compound & system & theory & remark & result \\
\hline
thermal ALD of TiSi2 on Si/Ti-terminated C54-TiSi2(131) (axes a < b < c) from TiBr4, then SiH4, then H2 & doses: 10 Pa for 2 s then 100 Pa for 10 s then 100 Pa for 10 s, with 5 s purges & a mean-field microkinetic model on optB88-vdW//rev-vdW-DF2 (worse than guessing on published processes) & this model missed its lab check; some by-products' volatility is assumed; saturation is unsure, as dense layers rebuild the surface; self-limited growth & net Si growth per cycle (400 °C) 1.1 atoms/nm²; net Ti growth per cycle (400 °C) 0.53 atoms/nm² \\
thermal atomic layer deposition of Ti₅Si₃ from Ti(C₆H₆)₂ followed by SiH₃CH₃ on the mixed Si/Ti-terminated Ti₅Si₃(0001) surface & doses: 10 Pa for 2 s then 100 Pa for 10 s, with 5 s purges & a mean-field microkinetic model on r²SCAN+rVV10//rev-vdW-DF2 (worse than guessing on published processes) & this model missed its lab check; growth from the precursor alone may be false; the model has no sink for the precursor's carbon, so any that stays limits growth; no growth of Ti5Si3, with solid TiH2 favoured; that may be false, as this functional puts deposition too far uphill; not yet steady; the lack of growth may be false, as a ligand can't leave in the model & net Si growth per cycle (200 °C) 0.0057 atoms/nm²; net Ti growth per cycle (200 °C) 0.063 atoms/nm² \\
thermal ALD of ZrSi2 on Si-terminated ZrSi2(021) (axes c < a < b) from ZrCp2Cl2, then SiH3CH3 & doses: 10 Pa for 2 s then 100 Pa for 10 s, with 5 s purges & a mean-field microkinetic model on RPBE//rev-vdW-DF2 (worse than guessing on published processes) & this model missed its lab check; the model has no sink for the precursor's carbon, so any that stays limits growth; no growth of ZrSi2; that may be false, as this functional puts deposition too far uphill & net Si growth per cycle (100 °C) 0.00 atoms/nm²; net Zr growth per cycle (100 °C) 0.00 atoms/nm²; net Si growth per cycle (200 °C) 0.00 atoms/nm²; net Zr growth per cycle (200 °C) 0.00 atoms/nm² \\